Relaxed structures from a DFT study of interstitial Ag in In3AlAs4 (P-43m)

They can include metastable forms and reference structures, such as a clean host or a free molecule. Learned potentials proposed many of the starting structures, and made any amorphous part.

A periodic cell (AgAl6As24In18, charge +1), relaxed in r2SCAN+rVV10 with forces of up to 0.10 eV/Å left:
49
Lattice="-5.9727 -5.9727 5.9727 -5.9727 5.9727 5.9727 -5.9727 0 -11.9455" pbc="T T T"
In -8.953 -0.018 -8.955
As -10.509 -1.44 -7.406
As -7.386 1.397 -7.404
In -8.944 -2.953 -5.964
Al -11.929 -0.013 -5.974
Al -5.966 -0.012 -5.951
In -8.942 2.923 -5.963
As -13.358 -1.445 -4.551
As -10.569 -4.503 -4.473
As -7.378 -1.445 -4.52
As -10.502 1.397 -4.525
As -4.516 1.404 -4.539
In -11.873 3.062 -3.064
In -8.937 -0.019 -2.977
In -2.97 -0.02 -2.973
In -11.983 -2.911 -2.894
In -5.886 2.885 -2.885
As -13.292 1.473 -1.485
As -10.474 -1.423 -1.387
As -4.526 -1.44 -1.422
As -7.409 1.391 -1.393
As -10.504 4.529 -1.401
In -8.935 -3.006 0.023
Ag -14.898 -0.01 0.018
Al -11.9 0 0.026
Al -5.961 -0.035 0.013
Al -0.015 0.004 -0.006
In -8.949 2.97 0.014
As -7.391 -1.446 1.445
As -1.442 -1.425 1.408
As -4.513 1.395 1.415
As -7.4 4.54 1.428
As -13.286 -1.504 1.502
As -10.497 1.426 1.454
In -6.025 2.895 2.915
In -5.966 -2.994 2.992
In -8.946 -0.018 2.987
In -11.918 2.979 3.004
In -14.908 -0.008 3.051
As -7.397 -4.543 4.536
As -4.592 4.478 4.498
As -10.489 -1.428 4.564
As -13.347 1.433 4.559
As -7.401 1.405 4.558
In -8.945 -3.003 5.978
Al -11.933 -0.011 5.983
In -8.956 2.967 5.969
As -10.516 1.432 7.405
In -8.952 -0.005 8.913

A periodic cell (AgAl6As24In18, charge -1), relaxed in r2SCAN+rVV10 with forces of up to 0.15 eV/Å left:
49
Lattice="-5.9727 -5.9727 5.9727 -5.9727 5.9727 5.9727 -5.9727 0 -11.9455" pbc="T T T"
In -8.932 -0.03 -8.965
As -7.368 1.479 -7.493
Al -5.87 0.12 -6.095
In -8.918 2.958 -5.973
In -8.995 -2.955 -5.896
As -10.645 -4.701 -4.702
As -7.284 -1.294 -4.661
As -10.5 1.416 -4.553
As -13.336 -1.434 -4.536
In -3.039 -0.011 -3.071
In -11.826 -2.969 -3.031
Ag -8.948 -3.015 -3.01
In -6.054 -2.978 -2.975
In -8.946 -0.029 -3.003
In -11.924 2.984 -2.996
In -14.863 -0.014 -2.932
As -4.561 -1.432 -1.46
As -10.463 4.561 -1.485
As -7.388 1.412 -1.448
As -13.397 1.514 -1.39
As -10.601 -1.282 -1.335
In -8.882 -2.951 -0.119
Al -5.942 0.002 -0.009
In -8.963 2.962 -0.033
Al -12.018 0.128 0.099
As -10.463 -4.449 1.353
As -7.369 -1.431 1.412
As -4.499 1.399 1.414
As -13.391 -1.419 1.453
As -10.512 1.481 1.487
As -7.411 4.463 1.457
In -11.936 -2.991 2.973
In -5.961 -3.009 2.982
In -8.959 -0.028 2.967
In -14.915 0.092 2.959
In -5.958 2.916 2.969
As -7.419 -4.62 4.458
As -10.431 -1.52 4.548
As -4.55 -1.426 4.542
As -7.418 1.406 4.531
As -4.509 4.457 4.492
As -13.215 1.267 4.661
Al -6.077 5.792 5.833
In -9.027 2.932 5.94
In -8.866 -3.048 5.979
Al -5.983 0.005 5.962
Al -11.813 -0.175 6.086
As -7.459 4.451 7.375
As -10.476 1.362 7.463

A periodic cell (AgAl6As24In18, atomic moments summing to 0.5 μB), relaxed in r2SCAN+rVV10 with forces of up to 0.14 eV/Å left:
49
Lattice="-5.9727 -5.9727 5.9727 -5.9727 5.9727 5.9727 -5.9727 0 -11.9455" pbc="T T T"
As -7.39 1.435 -7.446
In -8.981 -2.98 -5.997
Al -5.91 0.059 -6.044
In -8.94 2.964 -5.983
As -10.578 -4.626 -4.628
As -7.344 -1.384 -4.603
As -10.512 1.423 -4.562
As -4.517 1.456 -4.573
In -11.929 -2.981 -3.013
Ag -8.952 -3.02 -2.997
In -14.899 -0.015 -2.976
In -8.947 0.027 -3.002
In -2.99 -0.013 -3.03
In -11.933 2.979 -3
As -10.493 4.531 -1.451
As -10.55 -1.365 -1.39
As -4.53 -1.424 -1.441
As -7.38 1.423 -1.44
As -13.376 1.454 -1.43
In -8.912 -2.983 -0.018
Al -5.946 -0.002 -0.01
In -8.949 2.966 -0.017
Al -11.986 0.069 0.053
As -13.372 -1.442 1.426
As -7.372 -1.428 1.419
As -10.494 1.435 1.447
As -4.515 1.412 1.411
As -7.398 4.497 1.435
In -11.931 -2.991 2.977
In -5.96 -3.003 2.975
In -14.922 -0.007 2.97
In -8.941 -0.018 2.98
In -2.97 -0.018 2.964
In -5.954 2.947 2.965
In -11.921 2.986 2.991
As -7.398 -4.581 4.495
As -10.461 -1.479 4.534
As -4.549 -1.419 4.523
As -7.399 1.423 4.528
As -4.515 4.492 4.504
As -13.282 1.342 4.592
Al -6.027 5.86 5.878
In -8.91 -3.024 5.965
Al -11.854 -0.107 6.035
Al -5.978 0 5.955
In -8.977 2.958 5.952
As -7.386 -1.431 7.387
As -10.488 1.399 7.422
As -7.42 4.494 7.385

A periodic cell (AgAl6As24In18, charge +1), relaxed in r2SCAN+rVV10 with forces of up to 0.16 eV/Å left:
49
Lattice="-5.9727 -5.9727 5.9727 -5.9727 5.9727 5.9727 -5.9727 0 -11.9455" pbc="T T T"
As -7.403 1.427 -7.438
In -8.982 -3.005 -6.008
Al -11.925 -0.037 -5.973
Al -5.988 -0.015 -6.019
In -8.957 2.969 -6.006
As -10.529 -4.556 -4.579
As -7.432 -1.43 -4.6
As -10.52 1.431 -4.575
As -4.564 1.429 -4.602
In -11.952 -3.002 -3.029
In -6.046 -2.987 -3.038
In -8.976 -0.012 -3.031
In -3.001 0.072 -3.027
In -11.955 2.976 -3.026
As -10.523 -1.441 -1.478
As -13.387 1.436 -1.469
As -7.401 1.412 -1.495
As -10.534 4.54 -1.476
As -4.586 -1.416 -1.444
In -8.974 -2.994 -0.051
Al -11.989 -0.04 -0.074
In -8.972 2.97 -0.111
Al -6.024 0.029 0.008
As -7.407 -1.465 1.39
As -13.389 -1.439 1.398
As -1.431 -1.422 1.412
As -10.533 1.393 1.377
As -4.525 1.406 1.393
As -7.392 4.546 1.369
In -11.952 -2.992 2.932
In -14.951 -0.012 2.94
In -5.896 2.988 2.947
In -5.979 -2.999 2.963
In -8.958 -0.07 2.963
In -2.988 -0.007 2.975
Ag -8.975 3.025 2.971
As -7.4 -4.548 4.519
As -10.531 -1.46 4.517
As -4.552 -1.441 4.506
As -13.4 1.413 4.501
As -7.385 1.417 4.522
In -8.958 -2.998 5.943
Al -11.923 0.027 5.9
Al -5.979 5.96 5.941
In -8.97 2.985 6.017
As -7.416 -1.442 7.374
As -10.528 1.405 7.392
In -8.954 -0.01 8.933
As -10.502 -1.427 10.499

A periodic cell (AgAl6As24In18, charge +1), relaxed in r2SCAN+rVV10 with forces of up to 0.15 eV/Å left:
49
Lattice="-5.9727 -5.9727 5.9727 -5.9727 5.9727 5.9727 -5.9727 0 -11.9455" pbc="T T T"
As -7.414 1.405 -7.416
In -8.946 -3.001 -6.064
Al -5.93 0.021 -6.02
In -8.96 2.97 -5.991
As -10.524 -4.569 -4.576
As -7.366 -1.434 -4.573
As -10.517 1.424 -4.566
As -4.533 1.406 -4.535
As -13.364 4.526 -4.549
In -12.014 -2.993 -3.005
Ag -8.952 -3.008 -2.994
In -2.957 -0.011 -2.996
In -8.941 0.06 -3.005
In -11.933 2.976 -3.003
As -13.356 1.401 -1.468
As -10.522 -1.425 -1.43
As -4.503 -1.428 -1.428
As -7.373 1.425 -1.435
As -10.505 4.514 -1.434
Al -11.963 0.018 0.022
Al -5.952 -0.013 -0.013
In -8.932 2.974 -0.011
In -8.94 -3 0.056
As -13.356 -1.467 1.405
As -7.376 -1.429 1.426
As -10.475 1.406 1.411
As -4.537 1.421 1.416
As -7.39 4.525 1.424
In -11.926 -2.995 2.982
In -5.959 -2.997 2.974
In -14.915 -0.075 2.969
In -8.933 -0.012 2.984
In -2.985 -0.014 2.954
In -11.844 2.981 2.975
In -5.96 2.969 2.976
As -7.39 -4.542 4.527
As -10.493 -1.442 4.523
As -4.538 -1.428 4.517
As -13.331 1.403 4.541
As -7.384 1.418 4.53
Al -5.995 5.925 5.923
In -8.957 -3.008 5.959
Al -11.895 -0.048 5.996
Al -5.965 -0.014 5.956
In -8.934 2.967 5.961
As -7.412 -1.431 7.372
As -10.5 1.432 7.391
In -8.961 -0.014 8.937
As -10.499 -1.446 10.494

A periodic cell (AgAl12As48In36, charge +1), relaxed in r2SCAN+rVV10:
97
Lattice="5.9727 11.9455 5.9727 5.9727 5.9727 -11.9455 -5.9727 11.9455 -5.9727" pbc="T T T"
As 1.359 19.41 -16.433
In -0.009 14.938 -14.93
In 2.991 17.926 -14.865
As 4.532 13.352 -13.352
As 1.418 16.483 -13.362
As 4.535 25.317 -13.361
Al 5.978 11.945 -11.929
In 2.997 14.94 -11.943
Al 0.006 17.938 -11.949
Al 5.975 17.921 -11.934
In 2.991 20.91 -11.93
As 4.531 10.528 -10.52
As 1.439 13.368 -10.532
As -1.44 16.515 -10.544
As 4.546 16.495 -10.515
As 1.429 19.352 -10.513
As 4.548 22.47 -10.513
As 7.387 25.315 -10.504
In 0.011 8.965 -8.964
In 2.988 11.961 -8.953
In 8.953 11.953 -8.957
In 5.974 14.937 -8.958
In 0.072 15.017 -9.045
In 2.998 17.934 -8.96
In 8.951 17.923 -8.957
In 5.977 20.911 -8.961
In 2.985 23.896 -8.962
In 5.907 9.043 -8.876
As -1.354 13.439 -7.46
As 4.528 7.401 -7.392
As 1.437 10.518 -7.406
As 7.414 10.542 -7.371
As 4.55 13.378 -7.4
As 1.446 16.501 -7.399
As 7.398 16.495 -7.401
As 4.553 19.355 -7.404
As 1.429 22.468 -7.404
As 7.402 22.467 -7.4
As 4.542 25.324 -7.402
In 2.987 8.972 -5.962
Ag -2.97 11.952 -5.966
Al 0.045 11.951 -5.968
Al 5.973 11.963 -5.957
In 2.997 14.933 -5.973
In 8.951 14.941 -5.972
In -2.985 15.002 -5.974
Al 0.001 17.919 -5.987
Al 5.972 17.922 -5.975
Al 11.905 17.926 -5.976
In 2.99 20.911 -5.988
In 8.953 20.906 -5.974
Al 5.973 23.896 -5.984
As 1.438 7.394 -4.553
As 1.448 19.33 -4.569
As 4.558 22.457 -4.558
As -1.353 10.462 -4.482
As 4.549 10.523 -4.544
As 1.44 13.388 -4.536
As 7.402 13.386 -4.537
As -1.415 16.509 -4.532
As 4.549 16.493 -4.548
As 10.511 16.493 -4.541
As 7.399 19.35 -4.549
In -0.062 20.83 -3.065
In 2.988 23.902 -3.055
In -0.006 2.995 -2.99
In 2.996 5.981 -2.985
In 5.973 8.965 -2.986
In 2.996 11.951 -2.989
In 0.008 14.94 -2.983
In 5.973 14.941 -2.984
In 2.992 17.912 -2.989
In 8.952 17.925 -2.992
In 0.073 8.881 -2.901
As 1.364 22.415 -1.485
As 1.418 4.563 -1.441
As 4.545 7.408 -1.428
As 1.44 10.534 -1.418
As -1.413 13.394 -1.412
As 4.545 13.381 -1.43
As 1.432 16.496 -1.427
As 7.401 16.499 -1.431
As 4.561 19.342 -1.444
In 2.989 8.963 0.002
Al 5.973 11.949 -0.012
In 2.988 14.933 -0.001
In 8.957 14.938 -0.014
Al 0 17.914 0
Al 5.973 17.914 0
In 2.99 20.845 0.001
As 1.431 7.408 1.43
As 4.539 10.534 1.421
As 1.43 13.38 1.428
As 7.387 13.394 1.412
As 4.543 16.495 1.426
In 2.984 17.913 2.984
As 4.536 13.387 4.535

A periodic cell (AgAl12As48In36, charge +1), relaxed in r2SCAN+rVV10:
97
Lattice="5.9727 11.9455 5.9727 5.9727 5.9727 -11.9455 -5.9727 11.9455 -5.9727" pbc="T T T"
As 1.403 19.326 -16.513
Ag 2.991 20.899 -14.924
As 1.415 16.472 -13.36
In 2.989 14.921 -11.941
Al -0.002 17.916 -11.943
In 2.988 20.905 -11.859
As 4.524 10.533 -10.533
As 1.425 13.373 -10.518
As -1.43 16.492 -10.52
As 4.539 16.486 -10.514
As 1.413 19.333 -10.498
As 4.558 22.478 -10.498
In -0.002 8.961 -8.961
In 5.885 8.963 -8.96
In 2.976 11.953 -8.956
In 0.004 14.939 -8.97
In 5.972 14.941 -8.952
In 2.994 17.918 -8.952
In 5.966 26.866 -8.961
In 5.977 20.902 -8.948
In 2.981 23.895 -8.947
As 4.525 7.389 -7.387
As 1.426 10.518 -7.402
As 7.379 10.543 -7.38
As -1.413 13.362 -7.42
As 4.542 13.377 -7.406
As 1.432 16.485 -7.405
As 7.402 16.494 -7.4
As 4.545 19.346 -7.398
As 1.428 22.462 -7.396
As 7.399 22.466 -7.4
As 4.542 25.319 -7.396
In -2.987 14.932 -6.059
Al 0 5.972 -5.973
In 2.976 8.964 -5.968
Al 0.003 11.943 -5.975
In 2.996 14.939 -5.975
In 8.951 14.938 -5.969
Al 0.035 17.95 -6.004
Al 5.973 17.919 -5.972
In 2.991 20.907 -5.973
In 8.947 20.9 -5.979
Al 5.971 23.89 -5.973
Al 5.941 11.978 -5.938
As -1.414 10.5 -4.558
As 1.448 13.361 -4.559
As -1.406 16.512 -4.565
As 1.426 7.4 -4.546
As 4.541 10.512 -4.541
As 7.403 13.378 -4.537
As 4.55 16.489 -4.546
As 10.512 16.487 -4.537
As 7.397 19.348 -4.544
As 1.436 19.35 -4.541
As 4.548 22.462 -4.547
In 2.99 5.98 -2.996
In 0.005 8.949 -2.983
In 5.971 8.966 -2.977
In -2.985 11.863 -2.986
In 2.996 11.946 -2.98
In 0.09 14.933 -2.984
In 5.973 14.936 -2.982
In 3 17.923 -2.992
In 8.946 17.916 -2.989
In 0.005 20.912 -2.994
In 2.985 23.888 -3
As 1.414 4.559 -1.447
As -1.429 7.399 -1.429
As 4.541 7.404 -1.431
As 1.433 10.513 -1.434
As -1.4 13.351 -1.402
As 4.549 13.374 -1.428
As 1.45 16.506 -1.413
As 7.399 16.49 -1.425
As 4.549 19.346 -1.43
As -1.413 19.368 -1.413
As 1.436 22.46 -1.433
Al -0.002 5.975 -0.002
In 2.995 8.967 -0.002
Al 0.038 11.909 0.038
Al 5.975 11.946 0.001
In 2.999 14.928 0.005
In 8.957 14.933 -0.002
Al 0.003 17.92 0.003
In 2.984 20.893 -0.007
As 1.414 7.422 1.414
As 4.546 10.522 1.428
As 1.433 13.381 1.434
As 7.401 13.375 1.426
As 4.546 16.494 1.427
As 1.429 19.345 1.429
In 2.988 6.062 2.985
In 2.987 11.945 2.986
In 5.968 14.928 2.976
In 2.986 17.915 2.986
As 4.54 13.379 4.54
Al 5.938 11.91 5.939

A periodic cell (AgAl6As24In18, charge +1), relaxed in r2SCAN+rVV10 with forces of up to 0.13 eV/Å left:
49
Lattice="-5.9727 -5.9727 5.9727 -5.9727 5.9727 5.9727 -5.9727 0 -11.9455" pbc="T T T"
In -8.963 0.042 -8.914
As -10.502 -1.401 -7.368
As -7.374 1.452 -7.383
Al -11.907 -5.932 -5.957
In -8.963 -2.99 -5.975
Al -5.927 0.043 -5.963
In -8.947 2.982 -5.95
Al -11.933 0.015 -5.928
As -7.3 -1.494 -4.599
As -10.49 -4.524 -4.506
As -13.359 -1.415 -4.518
As -10.488 1.435 -4.489
As -4.521 1.455 -4.503
In -8.817 -0.1 -3.074
In -11.933 -2.961 -2.974
In -14.907 0.005 -2.97
In -12.008 3.097 -3.048
In -5.936 -2.981 -2.925
In -2.977 0.053 -2.923
In -5.949 2.989 -2.925
As -16.451 -1.405 -1.387
As -10.488 -1.417 -1.405
As -4.529 -1.396 -1.395
As -13.347 1.436 -1.409
Ag -10.396 1.461 -1.415
As -7.421 1.452 -1.381
As -10.481 4.545 -1.396
In -8.931 -2.963 0.047
Al -5.969 0.019 0.042
Al -11.996 -0.057 0.099
In -8.838 3.132 0.178
As -1.47 -1.351 1.404
As -13.396 -1.465 1.509
As -7.368 -1.423 1.464
As -10.488 1.436 1.475
As -4.527 1.455 1.452
As -7.295 4.645 1.55
In -5.944 -2.967 3.022
In -14.915 0.03 3.026
In -8.911 -0.004 3.016
In -5.917 2.988 3.049
As -7.377 -4.503 4.582
As -10.49 -1.407 4.57
As -13.361 1.45 4.582
As -7.377 1.445 4.575
In -8.943 -2.961 6.004
Al -11.891 0.047 5.988
In -8.954 2.99 5.98
As -10.483 1.458 7.444

A periodic cell (AgAl6As24In18, charge +1), relaxed in r2SCAN+rVV10 with forces of up to 0.15 eV/Å left:
49
Lattice="-5.9727 -5.9727 5.9727 -5.9727 5.9727 5.9727 -5.9727 0 -11.9455" pbc="T T T"
Al -5.99 -0.045 -11.834
In -8.946 0.014 -8.939
As -10.49 -1.424 -7.397
As -7.352 1.405 -7.404
As -10.441 4.407 -7.314
In -8.944 -3.015 -5.983
Al -11.885 0.03 -5.98
Al -5.943 -0.031 -5.969
In -8.796 2.931 -5.866
As -13.247 -1.49 -4.577
As -7.39 -1.453 -4.556
As -10.468 -4.576 -4.531
As -10.465 1.426 -4.528
As -4.527 1.414 -4.55
As -13.356 4.512 -4.458
In -11.867 -3.031 -2.959
In -14.713 -0.089 -3.011
In -8.922 -0.027 -2.985
In -2.994 -0.011 -2.988
In -11.878 2.959 -2.95
As -10.487 -1.431 -1.427
As -4.544 -1.439 -1.438
As -13.318 1.417 -1.404
As -7.382 1.435 -1.442
As -10.47 4.531 -1.411
In -8.96 -3.017 -0.02
Al -11.881 0.007 0.017
Al -5.947 0.019 -0.029
In -8.898 2.999 0.017
As -7.452 -1.372 1.364
As -4.524 1.415 1.434
As -10.472 1.455 1.434
As -13.293 -1.404 1.469
As -7.345 4.561 1.461
In -6.023 -2.813 2.922
In -11.902 -3.011 2.992
In -14.896 -0.022 3.007
In -8.958 0.02 2.998
In -11.936 2.974 2.975
In -5.946 2.952 3
As -10.512 -1.415 4.531
As -13.355 1.433 4.54
As -7.516 -4.523 4.624
As -7.383 1.415 4.55
In -8.871 3.066 5.927
In -9.016 -2.895 6.045
Al -11.925 0.017 5.962
As -10.42 1.455 7.307
Ag -11.299 0.626 9.57

A periodic cell (AgAl6As24In18, charge +1), relaxed in HSE06:
49
Lattice="-5.9727 -5.9727 5.9727 -5.9727 5.9727 5.9727 -5.9727 0 -11.9455" pbc="T T T"
In -8.953 -0.017 -8.956
As -7.386 1.396 -7.405
In -8.944 -2.941 -5.966
Al -11.932 -0.01 -5.975
Al -5.961 -0.011 -5.951
In -8.943 2.911 -5.965
As -13.359 -1.447 -4.551
As -10.568 -4.499 -4.474
As -7.38 -1.438 -4.518
As -10.502 1.398 -4.523
As -4.513 1.405 -4.534
In -11.873 3.058 -3.059
In -8.936 -0.017 -2.973
In -2.969 -0.027 -2.974
In -11.986 -2.916 -2.896
In -5.886 2.889 -2.889
As -13.293 1.473 -1.483
As -10.474 -1.43 -1.396
As -4.527 -1.443 -1.425
As -7.403 1.397 -1.396
As -10.502 4.527 -1.403
In -8.936 -3.004 0.026
Ag -14.902 -0.01 0.017
Al -11.891 0 0.026
Al -5.959 -0.034 0.012
Al -0.025 0.003 -0.004
In -8.948 2.968 0.013
As -7.39 -1.446 1.446
As -1.443 -1.432 1.415
As -4.513 1.4 1.417
As -7.399 4.534 1.429
As -13.29 -1.505 1.501
As -10.491 1.431 1.461
In -6.024 2.894 2.916
In -5.966 -2.993 2.992
In -8.947 -0.026 2.991
In -11.922 2.98 3.002
In -14.907 -0.007 3.06
As -7.399 -4.543 4.531
As -4.538 -1.435 4.537
As -4.593 4.478 4.496
As -10.49 -1.435 4.567
As -13.347 1.438 4.562
As -7.404 1.407 4.552
In -8.941 -3.005 5.977
Al -11.933 -0.012 5.984
In -8.955 2.968 5.965
As -10.516 1.438 7.403
In -8.952 -0.005 8.902

A periodic cell (AgAl6As24In18, net moment 1 μB), relaxed in HSE06:
49
Lattice="-5.9727 -5.9727 5.9727 -5.9727 5.9727 5.9727 -5.9727 0 -11.9455" pbc="T T T"
As -7.395 1.435 -7.445
In -8.978 -2.982 -6.008
Al -5.911 0.059 -6.044
In -8.941 2.968 -5.988
As -10.576 -4.627 -4.628
As -7.343 -1.382 -4.602
As -10.508 1.43 -4.561
As -4.517 1.451 -4.566
In -11.941 -2.984 -3.014
Ag -8.953 -3.018 -2.994
In -14.902 -0.019 -2.978
In -8.947 0.034 -2.999
In -2.987 -0.017 -3.028
In -11.935 2.982 -3.003
As -10.494 4.527 -1.451
As -10.555 -1.363 -1.387
As -4.525 -1.425 -1.437
As -7.379 1.43 -1.442
As -13.377 1.453 -1.437
In -8.918 -2.983 -0.005
Al -5.948 -0.002 -0.01
In -8.945 2.97 -0.017
Al -11.988 0.073 0.055
As -13.371 -1.447 1.426
As -7.372 -1.429 1.423
As -10.489 1.438 1.447
As -4.516 1.415 1.412
As -7.394 4.496 1.438
In -11.925 -2.989 2.976
In -5.957 -3.005 2.971
In -14.919 -0.022 2.97
In -8.941 -0.021 2.981
In -2.972 -0.019 2.962
In -5.955 2.947 2.967
In -11.909 2.985 2.993
As -7.4 -4.577 4.491
As -10.46 -1.479 4.536
As -4.548 -1.421 4.52
As -7.398 1.419 4.527
As -4.52 4.493 4.503
As -13.284 1.344 4.596
Al -6.029 5.867 5.878
In -8.912 -3.027 5.962
Al -11.854 -0.103 6.035
Al -5.973 0 5.958
In -8.973 2.952 5.951
As -7.39 -1.433 7.384
As -10.484 1.399 7.423
As -7.424 4.495 7.382

A periodic cell (AgAl6As24In18, charge -1), relaxed in HSE06:
49
Lattice="-5.9727 -5.9727 5.9727 -5.9727 5.9727 5.9727 -5.9727 0 -11.9455" pbc="T T T"
In -8.935 -0.029 -8.971
As -7.378 1.473 -7.485
Al -5.88 0.114 -6.087
In -8.924 2.965 -5.978
In -8.998 -2.964 -5.92
As -10.644 -4.699 -4.698
As -7.294 -1.304 -4.656
As -10.5 1.427 -4.554
As -13.342 -1.436 -4.544
In -3.026 -0.019 -3.064
In -11.846 -2.974 -3.03
Ag -8.949 -3.016 -3.004
In -6.031 -2.978 -2.969
In -8.945 -0.014 -3.001
In -11.928 2.987 -2.998
In -14.87 -0.022 -2.938
As -4.549 -1.43 -1.451
As -10.472 4.554 -1.479
As -7.384 1.426 -1.449
As -13.395 1.504 -1.402
As -10.597 -1.288 -1.339
In -8.891 -2.961 -0.094
Al -5.945 0.003 -0.01
In -8.96 2.969 -0.03
Al -12.012 0.125 0.093
As -10.467 -4.469 1.368
As -13.388 -1.422 1.449
As -7.37 -1.43 1.416
As -4.502 1.402 1.412
As -10.505 1.478 1.484
As -7.401 4.463 1.455
In -11.929 -2.986 2.969
In -5.959 -3.01 2.976
In -8.956 -0.029 2.973
In -14.917 0.07 2.965
In -5.957 2.915 2.969
As -7.42 -4.61 4.458
As -10.433 -1.515 4.548
As -4.551 -1.424 4.534
As -7.414 1.407 4.531
As -4.517 4.459 4.489
As -13.218 1.273 4.662
Al -6.075 5.806 5.833
In -9.015 2.93 5.944
In -8.874 -3.046 5.973
Al -5.978 0.005 5.962
Al -11.814 -0.162 6.082
As -7.456 4.458 7.372
As -10.471 1.367 7.46

A periodic cell (AgAl6As24In18, charge +1), relaxed in DD-RSH-CAM:
49
Lattice="-5.9727 -5.9727 5.9727 -5.9727 5.9727 5.9727 -5.9727 0 -11.9455" pbc="T T T"
In -8.953 -0.017 -8.956
As -7.383 1.392 -7.403
In -8.944 -2.939 -5.966
Al -11.932 -0.01 -5.975
Al -5.961 -0.01 -5.95
In -8.943 2.909 -5.965
As -13.356 -1.444 -4.555
As -10.572 -4.5 -4.474
As -7.376 -1.435 -4.52
As -10.506 1.394 -4.525
As -4.515 1.403 -4.537
In -11.873 3.059 -3.06
In -8.936 -0.017 -2.973
In -2.969 -0.027 -2.974
In -11.986 -2.915 -2.895
In -5.885 2.888 -2.888
As -13.288 1.473 -1.483
As -10.476 -1.427 -1.392
As -4.529 -1.44 -1.422
As -7.401 1.394 -1.392
As -10.506 4.53 -1.399
In -8.935 -3.004 0.026
Ag -14.902 -0.011 0.017
Al -11.891 0.001 0.027
Al -5.96 -0.034 0.012
Al -0.026 0.004 -0.004
In -8.948 2.968 0.013
As -7.387 -1.443 1.443
As -1.441 -1.429 1.411
As -4.516 1.397 1.413
As -7.396 4.537 1.426
As -13.285 -1.506 1.501
As -10.493 1.428 1.459
In -6.025 2.894 2.915
In -5.966 -2.993 2.992
In -8.947 -0.027 2.991
In -11.922 2.981 3.002
In -14.907 -0.007 3.063
As -7.396 -4.546 4.533
As -4.541 -1.432 4.54
As -4.597 4.477 4.496
As -10.493 -1.432 4.57
As -13.344 1.436 4.566
As -7.402 1.404 4.555
In -8.941 -3.005 5.977
Al -11.933 -0.012 5.984
In -8.955 2.968 5.965
As -10.519 1.436 7.399
In -8.952 -0.005 8.9

A periodic cell (AgAl6As24In18, net moment 1 μB), relaxed in DD-RSH-CAM:
49
Lattice="-5.9727 -5.9727 5.9727 -5.9727 5.9727 5.9727 -5.9727 0 -11.9455" pbc="T T T"
As -7.395 1.43 -7.442
In -8.978 -2.982 -6.014
Al -5.912 0.059 -6.042
In -8.942 2.968 -5.988
As -10.576 -4.628 -4.627
As -7.342 -1.381 -4.603
As -10.513 1.428 -4.565
As -4.52 1.447 -4.566
In -11.947 -2.984 -3.014
Ag -8.953 -3.018 -2.995
In -14.905 -0.02 -2.979
In -8.946 0.04 -3
In -2.985 -0.017 -3.027
In -11.935 2.982 -3.004
As -10.555 -1.363 -1.386
As -4.527 -1.42 -1.433
As -13.374 1.448 -1.437
As -7.374 1.428 -1.437
As -10.499 4.528 -1.446
In -8.918 -2.983 0.002
Al -5.947 -0.001 -0.009
In -8.945 2.969 -0.016
Al -11.986 0.072 0.052
As -13.365 -1.446 1.42
As -7.368 -1.425 1.422
As -10.49 1.433 1.444
As -4.519 1.414 1.41
As -7.392 4.5 1.434
In -11.925 -2.989 2.977
In -5.957 -3.005 2.972
In -14.919 -0.029 2.97
In -8.94 -0.021 2.982
In -2.973 -0.02 2.96
In -5.955 2.949 2.967
In -11.903 2.985 2.992
As -7.396 -4.58 4.496
As -10.463 -1.476 4.539
As -4.553 -1.417 4.521
As -7.395 1.419 4.529
As -4.523 4.497 4.507
As -13.284 1.343 4.595
Al -6.027 5.867 5.88
In -8.912 -3.026 5.962
Al -11.856 -0.103 6.033
Al -5.975 0.001 5.956
In -8.974 2.953 5.951
As -7.389 -1.428 7.381
As -10.488 1.397 7.418
As -7.421 4.498 7.379

A periodic cell (AgAl6As24In18, charge -1), relaxed in DD-RSH-CAM:
49
Lattice="-5.9727 -5.9727 5.9727 -5.9727 5.9727 5.9727 -5.9727 0 -11.9455" pbc="T T T"
In -8.935 -0.031 -8.972
As -7.378 1.47 -7.483
Al -5.881 0.116 -6.086
In -8.923 2.964 -5.977
In -8.998 -2.962 -5.926
As -10.643 -4.699 -4.697
As -7.293 -1.302 -4.657
As -10.505 1.424 -4.558
As -13.34 -1.431 -4.546
In -3.025 -0.02 -3.064
In -11.851 -2.974 -3.029
Ag -8.949 -3.015 -3.005
In -6.026 -2.978 -2.969
In -8.944 -0.007 -3.002
In -11.928 2.987 -2.999
In -14.871 -0.022 -2.938
As -10.477 4.555 -1.474
As -4.552 -1.426 -1.448
As -7.38 1.424 -1.444
As -13.392 1.502 -1.401
As -10.597 -1.287 -1.339
In -8.89 -2.96 -0.088
Al -5.943 0.004 -0.009
In -8.96 2.968 -0.03
Al -12.011 0.126 0.091
As -10.47 -4.47 1.367
As -13.383 -1.421 1.444
As -7.366 -1.426 1.416
As -4.504 1.401 1.41
As -10.505 1.474 1.481
As -7.4 4.466 1.452
In -11.929 -2.986 2.971
In -5.959 -3.012 2.976
In -8.956 -0.03 2.974
In -14.917 0.062 2.965
In -5.957 2.917 2.969
As -7.416 -4.614 4.462
As -4.556 -1.42 4.535
As -7.412 1.406 4.533
As -4.519 4.462 4.493
As -10.435 -1.513 4.552
As -13.219 1.272 4.661
Al -6.074 5.804 5.835
In -9.017 2.931 5.942
In -8.872 -3.046 5.974
Al -5.98 0.006 5.961
Al -11.816 -0.164 6.081
As -7.454 4.459 7.37
As -10.475 1.363 7.456
